- polar orthorhombic HfO2 (space group 29) with cation-site Ca at 6.25% and compensating O vacancies on 3.12% of the O sublattice, (111) film at 0% biaxial strain, one quasi-random Hf30Ca2O62 cell, uniform polarization reversal with the polar and spacer layers swapping roles: LDA (remark: not checked against measurements) ΔE_sw (switching barrier) 64.8 meV per formula unit, relative energy of the reversed state (initial state = 0, dopants not redistributed) 48.1 meV per formula unit, half the switched polarization along c 49.5 μC/cm²
- polar orthorhombic (Pca21) Hf0.5Zr0.5O2 with Sr on 6.25% of the cation sites and W on 6.25% of the cation sites, stress-free, one quasi-random Hf14Zr14Sr2W2O64 cell, uniform polarization reversal with oxygen crossing the cation planes, through Pbcm: LDA (remark: not checked against measurements) ΔE_sw (switching barrier) 126.7 meV per formula unit, relative energy of the reversed state (initial state = 0, dopants not redistributed) 0.9 meV per formula unit, half the switched polarization along c 67.5 μC/cm²
- Pca2₁ HfO2 with 6.25% Y on cation sites and 3.12% H on anion sites, stress-free, one quasi-random Hf30Y2O62H2 cell, uniform polarization reversal through the tetragonal structure: r2SCAN (remark: not checked against measurements) ΔE_sw (switching barrier) 78.6 meV per formula unit, relative energy of the reversed state (initial state = 0, dopants not redistributed) 18.8 meV per formula unit, half the switched polarization along c 48.2 μC/cm²
- polar orthorhombic (Pca21) Hf0.75Zr0.25O2 with uncompensated vacancies on 6.25% of the O sites, stress-free, one quasi-random Hf24Zr8O60 cell, uniform polarization reversal through the tetragonal structure: LDA (remark: not checked against measurements) ΔE_sw (switching barrier) 70.9 meV per formula unit, relative energy of the reversed state (initial state = 0, dopants not redistributed) 10.6 meV per formula unit
- wz-AlN:Mg,Si with 16.7% Mg and 16.7% Si as percentages of all cation sites, (0001) film at +1% biaxial strain, one quasi-random Al32Mg8Si8N48 cell, uniform polarization reversal through the layered hexagonal structure: LDA (remark: not checked against measurements) ΔE_sw (switching barrier) 329.7 meV per formula unit, relative energy of the reversed state (initial state = 0, dopants not redistributed) 0.7 meV per formula unit, half the switched polarization along c 130.5 μC/cm²
- wurtzite GaN with Ca on 33.3% of the cation sites and Nb on 16.7% of the cation sites, stress-free, one quasi-random Ga24Ca16Nb8N48 cell, lowest unconstrained path found for polarization reversal in 48 formula units: LDA (remark: not checked against measurements) ΔE_sw (switching barrier) 43.9 meV per formula unit
- ZrO2:N,Cl in the polar Pca21 orthorhombic phase, 1.56% N and 1.56% Cl anion-site substitution, stress-free, Zr32O62NCl cell, uniform polarization reversal through the tetragonal structure: r2SCAN (remark: not checked against measurements) ΔE_sw (switching barrier) 48.8 meV per formula unit, relative energy of the reversed state (initial state = 0, dopants not redistributed) 3.3 meV per formula unit, half the switched polarization along c 50.4 μC/cm²
- La–Sc co-doped polar o-phase ZrO2 (Pca2_1) with La on 3.12% and Sc on 3.12% of cation sites, compensated by vacancies on 1.56% of O sites, stress-free, one quasi-random Zr30LaScO63 cell, uniform polarization reversal through the tetragonal structure: HSE06 on r²SCAN+rVV10 geometries (remark: not checked against measurements) ΔE_sw (switching barrier) 32.0 meV per formula unit